DFT results

| compound | symmetry | case | functional | result |
|---|---|---|---|---|
| wurtzite AlN | P63mc | B on Al's site next to Si on Al's site | HSE06 | binding energy for Fermi level at the valence band maximum (positive if bound) -0.38 eV; binding energy for Fermi level in the middle of the gap (positive if bound) 0.00 eV; binding energy for Fermi level at the conduction band minimum (positive if bound) 0.97 eV; binding energy for neutral defects (positive if bound) 0.64 eV |
| rhombohedral CoBO$_{3}$ | #167 | chlorine atom occupying an oxygen lattice site | HSE06 | (+1/0) CTL above the VBM 2.27 eV; (+1/0) CTL below the CBM 1.00 eV |